Computed values

## ScInAl2O6 (P-3m1, #164), pressure: 9 GPa
LDA results
direction-averaged hole mass mh (harmonic mean): 1.545 m₀

## PbSnI6 (R3, #146), +1.5% shear deformation between [1-100] and [0001]
PBE+D3(BJ) results
avg. NN distance rNN: 2.946 Å
minimum first-shell distance around Sn: 2.902 Å
longest Sn bond length in the first coordination shell: 2.921 Å

## NdFeSi (P4/nmm, #129), -3% (001) biaxial strain
MACE-MPA-0 (machine-learned potential) results
strain energy: 16.07 meV per atom
avg. in-plane stress (+ = tension): -4.382 GPa

## Mg2HfTiO6 (P4/mmm)
MACE-MPA-0 (machine-learned potential) results
remark: without LO-TO splitting
ω_max(Γ): 848 cm⁻¹